DFT results

* AgAuSiSe3 in Cc: perturbation theory (r2SCAN) electronic permittivity, as AMSET was given it 8.1
* lanthanum nickel tantalum oxide (La3Ni2TaO9) in P2_1/c, #14, temperature: 300: r2SCAN+U share of the heat-carrying phonons' scattering that is by four-phonon collisions at 300 K by the Boltzmann equation in r2SCAN+U 4.5 %, free path beyond which half of the heat is carried at 300 K by the Boltzmann equation in r2SCAN+U 36.0 nm
* Ca2Cu9Au intermetallic in Immm, #71: phonons alone in r2SCAN, at 300 K mean free path of electrons at 300 K in r2SCAN 16.9 nm
* zirconium technetium germanide (ZrTc4Ge3) in Im-3m, #229: r²SCAN shear modulus 89 GPa, Young's modulus 235 GPa
* ordered Ge0.5Si0.5O2 in Cmmm, #65: r2SCAN+rVV10 shear modulus 184 GPa, Young's modulus 456 GPa
* Zn3Si2P6H4 in I-42d: r2SCANh electronic permittivity 7.07, lowest optical vibration at Γ 56 cm⁻¹, highest vibration at Γ, with the longitudinal shift 2489 cm⁻¹
* Cu3AsS3 in R3c, temperature: 600, bands: hse06, carriers: electrons, doping: 19: r2SCAN's bands fitted to HSE06's (with spin-orbit coupling) band gap of the bands used, in HSE06 with spin-orbit coupling 1.90 eV
* magnesium molybdenum oxide (Mg2Mo3O8) in R3m, #160: r²SCAN bulk modulus 150 GPa